formula; symmetry; system; method; calculated excitation energy of the lowest bright exciton (using the G0W0 quasiparticle gap) [eV]
rhombohedral NaAsF6; R-3; gap: G0W0; the Bethe-Salpeter equation (on r2SCAN's bands, from G0W0's gap); 8.89
HB4O5F3; P1; gap: G0W0; the Bethe-Salpeter equation (on r2SCAN's bands, from G0W0's gap); 10.02
Ta2MgBa3O9; P-3m1; gap: G0W0; the Bethe-Salpeter equation (on r2SCAN's bands, from G0W0's gap); 5.16
ScCa2RbO4; Cmmm; gap: G0W0; the Bethe-Salpeter equation (on r2SCAN's bands, from G0W0's gap); 5.62
Al4CaO7; C2/c; gap: G0W0; the Bethe-Salpeter equation (on r2SCAN's bands, from G0W0's gap); 6.61
RbYO2; R-3m; gap: G0W0; the Bethe-Salpeter equation (on r2SCAN's bands, from G0W0's gap); 5.58
β-InCl; -; gap: G0W0; the Bethe-Salpeter equation (on r2SCAN's bands, from G0W0's gap); 3.01
ZnCaSi2O6 clinopyroxene; -; gap: G0W0; the Bethe-Salpeter equation (on r2SCAN's bands, from G0W0's gap); 7.30
TiLi2Br6; P-31m; gap: G0W0; the Bethe-Salpeter equation (on r2SCAN's bands, from G0W0's gap); 2.52
LuRbO2; R-3m; gap: G0W0; the Bethe-Salpeter equation (on r2SCAN's bands, from G0W0's gap); 5.30
CsNbO2F2; P4/mmm; gap: G0W0; the Bethe-Salpeter equation (on r2SCAN's bands, from G0W0's gap); 3.49
melilite-type Be2LiNa2F7; -; gap: G0W0; the Bethe-Salpeter equation (on r2SCAN's bands, from G0W0's gap); 10.79
Na2W2O7; Cmce; gap: G0W0; the Bethe-Salpeter equation (on r2SCAN's bands, from G0W0's gap); 4.64
AuLiK2S2; Cccm; gap: G0W0; the Bethe-Salpeter equation (on r2SCAN's bands, from G0W0's gap); 3.93
Cs2AlBO8H8; P4/n; gap: G0W0; the Bethe-Salpeter equation (on r2SCAN's bands, from G0W0's gap); 7.73
CsPHF5; P1; gap: G0W0; the Bethe-Salpeter equation (on r2SCAN's bands, from G0W0's gap); 9.62
KCN; Pmmn; gap: G0W0; the Bethe-Salpeter equation (on r2SCAN's bands, from G0W0's gap); 6.43
Li2GeO3; Cmc21; -; the Bethe-Salpeter equation (on r2SCAN's bands, from G0W0's gap); 6.17
Be2Rb2O3; P21/c; gap: G0W0; the Bethe-Salpeter equation (on r2SCAN's bands, from G0W0's gap); 5.47
VCs3S4; I-43m; gap: G0W0; the Bethe-Salpeter equation (on r2SCAN's bands, from G0W0's gap); 2.39
RbAsF7B; P213; gap: G0W0; the Bethe-Salpeter equation (on r2SCAN's bands, from G0W0's gap); 8.12
K2(ClF4)(HF2); P-1; gap: G0W0; the Bethe-Salpeter equation (on r2SCAN's bands, from G0W0's gap); 6.71
K2Si2O5; C2/c; gap: G0W0; the Bethe-Salpeter equation (on r2SCAN's bands, from G0W0's gap); 6.54
NaBO2; I-42d; gap: G0W0; the Bethe-Salpeter equation (on r2SCAN's bands, from G0W0's gap); 9.05